Computed values

At the r2SCAN level, a thin film exposing the (110) face of Sc2RuSn (≈9-Å-thick layer with the outermost Ru substituted by Rh, indices in the ordered crystal's lattice basis) shows an electron work function of 3.9 eV.
According to PBEsol, the (10-10) surface of NpIrSn in P-62m (6.3 Å film) has an electron work function of 3.2 eV.
According to PBEsol, the Nb2Mo3 (10-11) surface in R-3m (11.2 Å thick) has an electron work function of 3.5 eV.
At the LDA level, the (110) surface of Zr2FeIn in P4/mmm (4.4 Å film) shows an electron work function of 3.8 eV.
According to r2SCAN, the Y3ScAl4 (110) surface in P4/mmm (9.9 Å thick) has an electron work function of 3.3 eV.
At the HSE06 level, the (001) surface of Zr8Au in I4/mmm (8.4 Å film) shows an electron work function of 3.5 eV.
According to r2SCAN, the Zr2IrPtSi2 (100) surface in Pmn2_1 (7.8 Å thick) has an electron work function of 4.4 eV.
At the PBEsol level, the (10-10) surface of Ca4Zn3Sn in R-3m (4.5 Å film) shows an electron work function of 2.8 eV.